Calculated properties

| crystal | space group | case | theory | remark | result |
|---|---|---|---|---|---|
| pristine Al(111) | - | ordered monolayer of the thiol C2H6S (R-SH → RS* + ½ H2, R = ethyl), 4.84 molecules per nm², 1 per cell | r2SCAN+rVV10 on rev-vdW-DF2 geometries | not checked against measurements | work function of the uncoated surface 4.20 eV |
| reaction Si2Cl6* → SiCl2SiCl3* + Cl* on Si-terminated CoSi2(111) precovered with 0.7 iPr-dad per nm² | - | 1.49 nm² cell, iPr-dad: 1,4-diisopropyl-1,4-diazabutadiene | rev-vdW-DF2 | this method missed its lab check on clean surfaces' barriers; the clean surface's cell may differ in width | energy of the transition state less that on the clean surface, both relative to the gas -0.17 eV |
| α-cristobalite SiO2(101) with 4.9 single silanols per nm² | - | surface O atom (bonded to H and Si, and to W of the adsorbate; donating an H bond to O; 0.1 Å below the adsorbate-free surface's top heavy atom) beside the adsorbed product of the step O-WCl3(OH)* + H2O → O-WCl2(OH)2* + HCl (earlier: WCl5 binds at O-H and loses Cl as HCl, then H2O replaces the grafted group's Cl with OH, releasing HCl), coverage 0.61 per nm² | r2SCAN ΔSCF on r2SCAN+rVV10 geometries | its lab check passed, but had no case like this; the product may have lower forms | core-level O 1s binding energy (from the vacuum level of the adsorbate-free surface, calibrated to one measured line) 539.50 eV; core-level O 1s binding-energy shift (relative to the substrate's own line) 1.53 eV; initial-state part of the O 1s shift (relative to the substrate's own line) 1.48 eV; final-state (screening) part of the O 1s shift (relative to the substrate's own line) 0.05 eV |
| HfO2 in the polar orthorhombic phase (space group Pca2_1, No. 29) with uncompensated V_O on 3.12% of O sites | - | clamped to the polar phase's (001) plane at -2% biaxial strain, in its own lowest orientation, Hf32O62 cell | r2SCAN+rVV10 | - | effective coordination number of Hf 6.5; mean bond length of Hf 2.128 Å; effective coordination number of O 3.4; mean bond length of O 2.127 Å |
| pristine Co(0001) | - | surface Co atom (bonded to 9 Co, and to Cl of the adsorbate; level with the adsorbate-free surface's top heavy atom; one of 8 alike) beside reacted WCl6 (split into Cl4W (on Co) and 2 × Cl (on Co)), coverage 1.19 per nm² | RPBE ΔSCF on r2SCAN+rVV10 geometries | its lab check passed, but had no case like this; other products may be lower; about the mean of a spin-split line | core-level Co 2p3/2 binding-energy shift (relative to the substrate's own line) -0.25 eV |
| amorphous Ga-Zn-O with Ga:Zn = 1:2 | - | nearest metal to an H on metal at an O vacancy holding two H (charge +2) | HSE06 ΔSCF on r2SCAN geometries | not checked against measurements; a learned potential made the glass; without the cell's charged background, about 0.2 eV higher per unit of positive charge | core-level Ga 2p binding-energy shift (relative to its element's mean in the defect-free film, mean over 4 sites where that is Ga) 0.44 eV; core-level Ga 2p binding-energy shift (relative to its element's mean in the defect-free film, lowest of 4 sites where that is Ga) -0.04 eV; core-level Ga 2p binding-energy shift (relative to its element's mean in the defect-free film, highest of 4 sites where that is Ga) 1.04 eV |
| Ti2AlC | P6_3/mmc | magnesium diffusion by exchange with a vacancy, on Al's site, paired with a vacancy of Al | RPBE on r2SCAN geometries | not checked against measurements; activation energies built on it missed their lab check | migration barrier (within the (001) plane) 0.80 eV; top of the highest hop in which the guest moves (above the lowest guest-vacancy pair) 0.75 eV |
| elementary step CH3CH* + O* → CH3C* + OH* on Ir(100) | - | - | harmonic transition-state theory on RPBE//rev-vdW-DF2 | - | log10 of the backward rate constant in s⁻¹ (300 °C, per site at unit coverages) 2.5 |